Computed values

Within DFT (r2SCAN), the GaAl3P4 (310) surface (space group P-43m) is found to have an E_surf of 1.29 J m-2.
Within r²SCAN+rVV10, the Ag2HgGeTe4 (001) surface (space group I-4) (remark: may be polar) is found to have an E_surf of 0.40 J m-2.